DFT results

crystal  space group  case  method  remark  surface energy per unit area [J/m^2]
A15 Nb3Sb  -  (221) face  DFT (r2SCAN)  -  2.14
RbAgPS3  P-1  (011) surface  DFT (r2SCAN)  -  0.14
La4Se7S  P1  (1-21) surface  DFT (r2SCAN)  may be polar  0.61
potassium molybdenum fluoride (K3MoF6)  Fm-3m  (100) face  r²SCAN+U  -  0.23
CdIn2Pb3  Cmmm  (010) surface  DFT (r2SCAN)  -  0.38
FeVO4  Cmcm  (010) surface  DFT (r2SCAN)  -  0.55
Ta4GeB  P4/mcc  (102) face  DFT (r2SCAN)  -  2.74
zirconium selenide (Zr2Se)  P6_3/mmc  (0001) face  DFT (r2SCAN)  -  1.28